Crystal	Space group	System	Theory	Remark	γ_surf [J/m^2]	expt.
Mn6YGe6(10-11) surface	P6/mmm, #191	7.7 Å thick film	GGA-PBEsol	-	1.8	-
Sc4GaC2Bi(11-20) surface	P-6m2, #187	6.7 Å thick film	PET-OMat-S (machine-learned potential)	-	1.1	-
SnNb4C2S(11-20) surface	P-6m2, #187	4.9 Å thick film	GGA-PBEsol	-	2.2	-
GaP(001) surface	P42/mnm, #136	7.7 Å thick film	SCAN+rVV10	doubtful: it includes the strain energy of another functional's geometry	0.9	GaP (F-43m): surface energy = 1.5 J/m² (single crystal, (110) face, indentation bend fracture)
Ti3FeIr2	P4/mmm	(110) surface, 10.3 Å film	PET-OMat-S (machine-learned potential)	-	2.2	-
Mg3Bi2	R-3c	(0001) surface, 17.2 Å film	LAK	doubtful: it includes the strain energy of another functional's geometry	0.3	-
Al2Ni(100) surface	C2/m, #12	6.4 Å thick film	r²SCAN	-	1.1	-
Ga4ZnAs4S(11-20) surface	R3m, #160	4.0 Å thick film	MACE-MPA-0 (machine-learned potential)	-	0.5	-